Computed values

Formula; Space group; Theory; Remark; Magnetic moment per atom [μ_B/atom]
AgBaSeF; P4/nmm; r²SCAN; -; 0.0
LiOsGe; Pnma, orthorhombic; r²SCAN; -; 0.0
Ca2Ni3Ge2Si2; Cmcm, orthorhombic; r²SCAN; -; 0.0
Pb2OsI6; P21/c, monoclinic; r2SCAN+rVV10; -; 0.0
MgCrO4; F-43m; PBE; -; 0.0
SrBr2 (strontium bromide); P21/c, monoclinic; r²SCAN; -; 0.0
Ce2ScB5; Pmma; PBE; -; 0.0
Cs2LiTlCl6; Fm-3m, cubic; r2SCAN+rVV10; -; 0.0
BaCuAl4Ge2; P4/mmm; r²SCAN; -; 0.0
Cs2In2IBr5; I4, tetragonal; r2SCAN+rVV10; -; 0.0
Bi2TeO6; P21/c, monoclinic; PBE; -; 0.0
LiGdTi2O6; Pmn21, orthorhombic; r2SCAN+U; the magnetic order is undecided; 0.7
GdPd2Ge2; I4/mmm, tetragonal; PBE; -; 0.0
Na4Si5N8; C2, monoclinic; r²SCAN; -; 0.0
Ca2YMo3O8; R-3m, rhombohedral; r2SCAN+U; -; 0.0
LuCuTe2; P3m1, trigonal; r2SCAN+D3; -; 0.0